[VOCl(OH)(H$_{2}$O)$_{3}$]⁺(aq) (octahedral, spin multiplicity 1) was studied in B3LYP-D4/C-PCM with 12 explicit outer waters, where its V–Cl bond length (avg.) equals 2.370 Å, its average V=O bond length equals 1.570 Å, its mean V–O(hydroxo) distance equals 1.743 Å, its ⟨r(V–OH2)⟩ equals 2.117 Å, its number of hydrogen bonds donated to outer-sphere water molecules equals 6 and its number of hydrogen bonds accepted from outer-sphere water molecules equals 3.